At the r²SCAN+rVV10 level, manganese chloride (MnCl2) [#164] shows a net magnetization of 0.00 μB per atom. At the r²SCAN+U+rVV10 level, Ni6V2W2O17 [R32] (remark: the magnetic order is undecided) shows a net magnetization of 0.15 μB per atom. At the DFT-r2SCAN level, holmium scandium beryllium silicide (Ho3ScBe4Si4) [#164] (remark: 4f moments left out) shows a net magnetization of 0.00 μB per atom. At the DFT-r2SCAN level, Ac4Ni3Ir [Pmm2] shows a net magnetization of 0.00 μB per atom. According to DFT-r2SCAN, calcium platinum germanide (Ca4PtGe3) [#44] has a net magnetization of 0.00 μB per atom. According to DFT-r2SCAN, Tb2OSeF2 [#176] (remark: 4f moments left out) has a net magnetization of 0.00 μB per atom. According to DFT-r2SCAN, lithium scandium telluride (LiScTe2) [#227] has a net magnetization of 0.00 μB per atom. According to r²SCAN+rVV10, TaTe4 [P4/mcc] has a net magnetization of 0.00 μB per atom. At the HSE06+D3 level, BaMo2O5F4 [#4] shows a net magnetization of 0.00 μB per atom. According to DFT-r2SCAN, PaGeTe [#139] (remark: the magnetic order is undecided) has a net magnetization of 0.00 μB per atom. At the r²SCAN+rVV10 level, MgCd2Se3 [Cmc21] shows a net magnetization of 0.00 μB per atom. At the DFT-PBEsol level, Ta4RePt2 intermetallic [#139] shows a net magnetization of 0.00 μB per atom. At the r²SCAN+rVV10 level, LaDyO2Cl2 [#11] (remark: 4f moments left out) shows a net magnetization of 0.00 μB per atom. According to r²SCAN0, Al16Hf7PO39N [P1] has a net magnetization of 0.00 μB per atom. According to DFT-r2SCAN, RbGaPo2 [C2/c] has a net magnetization of 0.00 μB per atom. According to r²SCAN+rVV10, ZrMoCo2Si2 [Pmn21] has a net magnetization of 0.00 μB per atom.